Simulation summary

We ran HSE06 on r²SCAN geometries on an In atom (neighbours O at 2.10, 2.15, 2.16, 2.26 and 2.50 Å; H at 2.10 Å; nearest metal Zn at 3.22 Å; 2.1 Å from the defect) at an O vacancy holding two H (charge +1; as two H on metals; the missing O was bonded to 4 In and 1 Zn; nearest metals Zn at 1.9 Å, In at 2.4 Å, In at 2.6 Å, In at 2.8 Å and In at 2.8 Å) in amorphous ternary oxide containing indium and zinc in a mole ratio of 5 to 1 (remark: a learned potential made the glass; the structure isn't a minimum in HSE06; this form is never the stable one in HSE06) and found that its integrated s spin density within the atom's PAW sphere is -0.006 electrons, its atomic p spin population (PAW sphere) is 0.005 electrons and its net spin of d character in the atom's projector augmented-wave sphere is 0.014 electrons.
We ran rev-vdW-DF2 on TiHF/TiN(100) with mixed N/Ti termination and found that its net adsorbate charge (Bader partitioning of the electron density) is -0.17 e, its ΔΦ_ads at an area of 1.07 nm² per adsorbate is 0.25 eV and its upper end of the adsorbate's harmonic vibrational spectrum is 1308 cm^-1.
When a substitutional Zn impurity at the Si site (Zn_Si) in 4H-silicon carbide (4H, hexagonal silicon site, -2 charge state, defect density 1e20 cm⁻³, electron-phonon scattering neglected) is calculated with HSE06 (partly with r²SCAN force constants) + T-matrix and Boltzmann transport (remark: the same calculation in r2SCAN missed its lab check on dopants that give free carriers; from a small supercell, whose images affect the defect strongly), the average phonon-defect scattering rate at 2 THz due to the mass difference only is 0.14 ns⁻¹, the average phonon-defect scattering rate at 3 THz due to the mass difference only is 0.85 ns⁻¹, the average phonon-defect scattering rate at 4 THz due to the mass difference only is 3.6 ns⁻¹, the average phonon-defect scattering rate at 6 THz due to the mass difference only is 56 ns⁻¹, the average phonon-defect scattering rate at 8 THz due to the mass difference only is 120 ns⁻¹ and the average phonon-defect scattering rate at 12 THz due to the mass difference only is 53 ns⁻¹.
We ran transition-state theory on HSE06-D3(BJ)//r²SCAN+rVV10 with a CCSD(T) cluster correction on the etch step (*Ge)2(*GeH)Ge(OH) + HCl(g) → (*Ge)2(*GeH)GeCl + H2O(g) (HCl replacing OH) on germanium (100)-(2×1) surface whose dimers each carry one OH and one H, with OH always on the same side of the row (at the Ge that starts bonded to O at 1.80, Ge at 2.44, Ge at 2.45 and Ge at 2.52 Å, whose 1.80 Å bond breaks, 1.28 nm² cell) (remark: r2SCAN+rVV10 missed its lab check on barriers; a higher saddle may lie on the way; the saddle covers only a later part of the step) and found that its log10 reaction rate (s⁻¹ per free site, from gas, 1 Torr, 250 °C) is 4.3, its log10 reaction rate (s⁻¹ per free site, from gas, 1 Torr, 600 °C) is 3.5, its log10(k/s⁻¹) for barrier crossing from the start of the reaction path at 25 °C is 10.2, its log10(k/s⁻¹) for barrier crossing from the start of the reaction path at 250 °C is 11.3 and its log10(k/s⁻¹) for barrier crossing from the start of the reaction path at 600 °C is 12.0.